Formula	Symmetry	Method	Result
PbCdSeTe	Amm2	PBEsol	density of states within about 0.2 eV of the Fermi level 0.121 states/eV per atom
Ir2PtNi	P3m1	PBEsol	density of states within about 0.2 eV of the Fermi level 1.482 states/eV per atom; mean Fermi velocity 3.120 10⁵ m/s